Q: What does r²SCAN+rVV10 give for a B atom (bonded to 3 F, and to O of the surface) of intact adsorbed BF3 on OH-terminated anatase TiO<sub>2</sub>(001) (4.7 terminal OH nm⁻²) (θ = 0.78 nm⁻²) (remark: the real surface's full reconstruction is left out)?
A: The shortest B-F bond distance is 1.37 angstrom, the max. B-F bond distance is 1.40 angstrom, the distance from adsorbate B to the bonded surface O atom is 1.55 angstrom and the height above the topmost non-hydrogen atom of the adsorbate-free surface is 1.4 angstrom.